DFT results

* tetragonal SnO2(100)/monoclinic BiScO3(010): r2SCAN+rVV10 ideal work of separation 2.00 J m⁻², minimum interfacial distance 1.98 Å
* tetragonal TiAl(101)/oP10-CrB4(001), coincidence cell 3: r2SCAN+rVV10 ideal work of separation 5.10 J m⁻², minimum interfacial distance 2.24 Å, ΔΦ (TiAl relative to CrB4) -0.363 eV
* cubic BaSe(100)/cubic ZnS(100): r2SCAN+rVV10 ideal work of separation 0.712 J m⁻², minimum interfacial distance 2.41 Å, interfacial dipole shift -1.61 eV
* cubic MgAg(110)/hexagonal AlN(10-10): r2SCAN+rVV10 (remark: this method failed a lab check: work of separation) ideal work of separation 1.57 J m⁻²